Hf3GeO8 (I-42m), electrons; HSE06+SOC; absolute Seebeck coefficient S(T = 300 K) at doping level N = 1e+18 cm⁻³: -667 μV K⁻¹; absolute Seebeck coefficient S(T = 300 K) at doping level N = 1e+19 cm⁻³: -469 μV K⁻¹; absolute Seebeck coefficient S(T = 300 K) at doping level N = 1e+20 cm⁻³: -278 μV K⁻¹; absolute Seebeck coefficient S(T = 300 K) at doping level N = 1e+21 cm⁻³: -122 μV K⁻¹